Computed values

Q: What does DD-PBE0 give for one added water molecule (whole or as two hydroxyls) in amorphous Ga2O3 (at a site beside a void where it rests at charge 0 as two hydroxyls, with O bonded to Ga at 1.92 Å, Ga at 1.94 Å, and O bonded to Ga at 1.88 Å, Ga at 1.95 Å, Fermi level at the conduction band minimum, against water vapour) (remark: a learned potential made the glass; not checked against measurements, and a related check on crystals missed; without dispersion; one site in one model)?
A: The ΔEf (charge 0) is -0.36 eV.

Q: What does PBEsol give for a symmetric Σ5 [001] tilt grain boundary on the (310) plane of CsCl-type RuAl containing Si in place of Al (areal solute density 1.18 atoms/nm²) (remark: not checked against measurements)?
A: The E_seg at the most stable site vs. the same site type in bulk RuAl (negative if bound) is -0.27 eV.

Task: estimate the r2SCAN+rVV10 result for Ge-substituted Pca2₁ Hf0.5Zr0.5O2, 6.25% of cation sites (Hf15Zr15Ge2O64 SQS (one configuration), (111) film, in-plane strain +2% biaxial, single domain, long axis labelled 1, polarization axis labelled 3 with its sense taken from the fluorite parent) (remark: not checked against measurements; functionals disagree widely).
Answer: d33,f (clamped film, out-of-plane) -0.51 pm/V

Q: What does r2SCAN-D4/SMD//B3LYP-D4 give for the aqueous cleavage of the Si-Si bond of SiHF-Si on an edge of a ten-atom cage cut from silicon and capped with H, as on a (100) face (a cluster model of silicon) by HF (3 further explicit waters, etchant at 1 mol/L, an alternative to the lowest path found, associative path) (remark: this method missed its lab check)?
A: The maximum Gibbs energy rise from the reactants or any minimum to a later transition state at 25 °C is 76.0 kJ/mol.

Task: estimate the r2SCAN on r2SCAN+rVV10 geometries result for the reaction Al-N + H2O → Al-OH + H-N of one molecule with one Al-N bond in amorphous Al3O3N (mean over 2 typical bonds) (remark: barely checked against measurements; a learned potential made the glass; probably about 0.2 eV too low, to judge by coupled cluster on molecules; the search is unsure in glasses with a metal; many such bonds gave no path; the molecule may have easier ways to react; at some sites the attacked bond doesn't fully break; at some sites a higher saddle may lie on the way).
Answer: ETS (vs. free gas + empty glass) 1.91 eV

Q: What does LDA give for a parallel bilayer of WSe2 midway between AbA BcB and AbA CaC stacking (at -2% biaxial strain, sites lettered from the bottom, anions in capitals) (remark: not checked against measurements)?
A: The energy relative to AbA BcB stacking is 16.70 meV per unit cell and the interlayer distance between facing atomic planes is 3.257 Å.

Task: estimate the r2SCAN+rVV10 result for the reaction Si-O + HCl → Si-Cl + H-O of one molecule with one Si-O bond in amorphous SiO2 (at one 1.62 Å bond picked for a low transition state, with the attacked Si bonded to 4 O, and the leaving O to 2 Si at an angle of 128° to the bond, in the product) (remark: a learned potential made the glass).
Answer: separation between the Si under attack and the departing O 2.75 Å, separation between the Si under attack and the incoming molecule's Cl 2.04 Å, distance d(Cl–H) between the molecule's Cl and the H being transferred 2.79 Å and r(leaving O···transferred H) 0.97 Å

Q: What does rev-vdW-DF2 give for the SiH3N(CH3)2 adsorbate on the NiSi(111) slab with mixed Ni–Si termination and a pre-existing adlayer of 1.7 CH2CHCH2 units per nm² (in-plane cell area 1.16 nm²) (remark: an adsorbed state may be short-lived)?
A: The net QTAIM charge on the adsorbate is -0.30 e, the change in work function due to adsorption is -0.40 eV and the highest unscaled harmonic adsorbate frequency ω_max is 3026 cm-1.

Q: What does ωB97M-V//ωB97X-D3(BJ) give for the separation of Li(OAc)⁺ into Li⁺ and OAc fragments in vacuum (remark: not checked against measurements)?
A: The ΔE_diss(0 K) is 1.51 eV.

Q: What does r2SCAN+rVV10 give for polar orthorhombic (Pca21) HfO2 ((001) film at -3% biaxial strain)?
A: The CN_eff(Hf) is 6.8, the d_mean(Hf), bond length is 2.107 Å, the CN_eff(O) is 3.4 and the d_mean(O), bond length is 2.104 Å.

Task: estimate the PBEsol + a Boltzmann size-effect model result for MgAg2In (Fm-3m) (averaged over orientations, single crystal with fully diffuse surfaces) (remark: not checked against measurements; its bulk resistivity comes from a calculation that missed its lab check; the lattice has imaginary phonons at 295 K in one or more functionals).
Answer: film resistivity ρ at t = 5 nm, T = 295 K 17.2 μΩ cm, film resistivity ρ at t = 10 nm, T = 295 K 12.2 μΩ cm, film resistivity ρ at t = 20 nm, T = 295 K 9.33 μΩ cm and film resistivity ρ at t = 50 nm, T = 295 K 7.49 μΩ cm

Task: estimate the r2SCAN-D4//ωB97X-D3(BJ) result for the gas-phase dissociative electron attachment e⁻ + SnMeBr → SnMe⁻ + Br (remark: not checked against measurements).
Answer: thermochemical threshold at 0 K 2.47 eV

Task: estimate the optB88-vdW//rev-vdW-DF2 result for the reaction MoH2(EtCp)* → MoH(EtCp)* + H* on Mo(110) (remark: the same calculation in rev-vdW-DF2 missed its lab check).
Answer: activation barrier relative to the adsorbed reactant 0.27 eV

Q: What does optB88-vdW//rev-vdW-DF2 give for the elementary step TiCl4* + AlH3* → AlH3Cl* + TiCl3* on the Al-terminated (110) surface of γ-TiAl (remark: the same calculation in rev-vdW-DF2 missed its lab check)?
A: The activation barrier from reactants adsorbed at infinite separation is 0.39 eV.

Q: What does ωB97M-V//r2SCAN+rVV10 give for the reaction BuSH → SBu* + H* (by S-H scission, opening one of the surface's Si-N bonds; BuSH = butanethiol) on β-Si3N4(0001) with 6.0 OH and 6.0 NH per nm² (1.50 nm² cell) (remark: not checked against measurements; the slab has a lower form)?
A: The ΔE_rxn (separated reactants → adsorbed products) is 1.06 eV.

Task: estimate the r2SCAN result for O vacancy in the vicinity of the a-Al2O3/a-ZrO2 interface (2.0 Å from interface 2 in a-Al2O3, coordinated by 3 Al and 1 Zr) (remark: one site in one model; includes a wider rearrangement of the stack; not converged with the cell's size; a lower structure may be missing; the same calculation in HSE06 missed its lab check).
Answer: (+2/0) charge transition level above the VBM of amorphous ZrO2 3.28 eV